Calculated properties

| Formula | Case | Functional | r(O-Li) at the TS, bond formed [angstrom] | r(Si-F) at the TS, bond formed [angstrom] | Interatomic Si-O distance in the activated complex (bond cleaved by the reaction) [angstrom] | Interatomic F-Li distance in the activated complex (bond cleaved by the reaction) [angstrom] | Lower limit of the imaginary vibrational frequency at the transition state [cm^-1] |
|---|---|---|---|---|---|---|---|
| LiF (100) surface | ligand transfer F* + Si(CH3)3(OCH3) → OCH3* + SiF(CH3)3, which hands OCH3 to a top Li atom (originally bonded to 5 F), 1.18 nm^2 surface supercell | r2SCAN+rVV10 | 1.88 | 1.70 | 2.69 | 2.16 | 62 |